First-principles data

DFT (PBEsol) gives cleavage through a sheet of P on Fe sites in the (100) plane of Fe [Im-3m] (3.22 P per nm² or 1 per 4 primitive cells of the plane, neutral cell, cut between atomic planes 1.39 Å apart) an unrelaxed separation energy at an opening displacement of 2.2 Å of 5.026 J/m2 and a rigid separation energy in the large-separation limit of 5.684 J/m2.

DFT (r2SCAN) gives an O atom (bonded to 4 Zn at 1.95 to 2.07 Å) in amorphous Ga-Zn oxide (Ga:Zn = 1:5) (defect-free, quenched sample 6) (remark: such values missed their lab check; a learned potential made the glass) a ¹⁷O C_Q of -1.68 MHz and a η (EFG) of 0.69.

DD-PBE0 on HSE06 geometries predicts that Ta<sub>Al</sub> in alpha-Al<sub>2</sub>O<sub>3</sub> [R-3c, rhombohedral] (charge +1, spin 1/2, about C1 symmetry, nucleus: O with 3 Al at 1.85 to 1.99 Å and 1 Ta at 2.01 Å, 2.01 Å from the atom with the most spin) has a ¹⁷O isotropic hyperfine coupling constant of -0.09 MHz, an electron–nuclear dipolar coupling constant T for ¹⁷O (A∥ = A<sub>iso</sub> + 2T) of -7.39 MHz, an e²qQ/h for ¹⁷O of 2.65 MHz and an integrated spin magnetization in the atom's Voronoi volume of 0.067 electrons.

HSE06 on r2SCAN geometries gives an O atom (bonded to 4 In; 2.95 Å from the defect) at an O vacancy with one H 4.3 Å away (charge -1; as H on metal; the missing O was bonded to 2 In and 2 Zn; the metals nearest to the vacant site are In at 1.7 Å, Zn at 1.9 Å, Zn at 2.0 Å, Zn at 2.6 Å and Zn at 3.3 Å) in amorphous mixed oxide of indium, gallium and zinc in the atomic proportions 1:1:2 (remark: such values missed their lab check; a learned potential made the glass; it may ionize in a larger cell; metals trap two of the electrons, and in HSE06 such forms are almost never as stable as charge +1; includes a lasting rearrangement of the glass; the sign means little, as η is near 1) a ¹⁷O C_Q of -1.72 MHz.